Calculated properties

[r2SCAN] Si₂ON₂ (disilicon dinitride oxide) (Cmc2₁), substitutional Ru on the Si site (remark: this charge state isn't settled): Bader charge on Ru for defect charge state q = +2 = 1.82 e, Bader charge on Ru for defect charge state q = -2 = 0.83 e
[r2SCAN] tetragonal lead titanate (P4mm), Ru at an interstitial site (remark: this charge state isn't settled): Bader charge on Ru for defect charge state q = +3 = 1.29 e, Bader charge on Ru for defect charge state q = +2 = 0.80 e
[r2SCAN+rVV10] 2H-MoSe2 (P63/mmc), interstitial Ru: Bader charge on Ru for defect charge state q = +2 = 0.52 e, Bader charge on Ru for defect charge state q = -1 = 0.12 e, Bader charge on Ru for defect charge state q = -2 = 0.04 e
[r2SCAN] ferroelectric orthorhombic zirconia, substitutional Ru on the Zr site: Bader charge on Ru for defect charge state q = +4 = 2.46 e, Bader charge on Ru for defect charge state q = +3 = 2.37 e, Bader charge on Ru for defect charge state q = +2 = 2.24 e, Bader charge on Ru for defect charge state q = +1 = 2.15 e, Bader charge on Ru for defect charge state q = 0 = 1.88 e, Bader charge on Ru for defect charge state q = -1 = 1.56 e